Simulation summary

Sc2SbSe (No. 59), (101) slab, SbSe termination above 2 Sc by r2SCAN meta-GGA → surface energy 0.86 J/m^2
Ba3Cu2Ag4 (No. 12), (010) slab, Ba3Cu2Ag4 termination above Ba3Cu2Ag4 by r2SCAN meta-GGA → surface energy 0.68 J/m^2
CuIn3P2Te2 (No. 115), (001) slab, half a plane of Cu termination above Te by r2SCAN+rVV10 → surface energy 0.43 J/m^2
BaMgH4 (No. 63), (100) slab, BaMgH4 termination above BaMgH4 by r2SCAN meta-GGA → surface energy 0.49 J/m^2
LaMg2ZnP3 (No. 194), (10-12) slab, half a plane of P termination above Mg by r2SCAN meta-GGA → surface energy 0.90 J/m^2
C15 NbCo2 (Fd-3m), (110) surface, ending in half a plane of Co over NbCo by r2SCAN meta-GGA → surface energy 2.82 J/m^2
Tl2CS3 (No. 15), (11-1) slab, S termination above TlS by r2SCAN+rVV10 → surface energy 0.25 J/m^2
Cu2GaAlO4 (P-3m1), (10-11) surface, ending in half a plane of Ga over O by r2SCAN meta-GGA → surface energy 1.45 J/m^2
Sr5In2Bi6 (Pbam), (100) surface, ending in Bi (out of SrBi) over Sr (out of SrBi2), In, Sr, Bi, SrBi, 2 Bi (out of SrBi2), Sr (out of SrBi) and In by r2SCAN+rVV10 → surface energy 0.64 J/m^2
B1 PbSe, (210) slab, PbSe termination above PbSe by r2SCAN+rVV10 → surface energy 0.46 J/m^2
Ru3Sn7 (No. 229), (111) slab, Sn termination above Ru3Sn3 by r2SCAN meta-GGA → surface energy 1.01 J/m^2
K4ThMo4O16 (No. 88), (001) slab, 2 O termination above 2 O and 4 O by r2SCAN meta-GGA → surface energy 0.39 J/m^2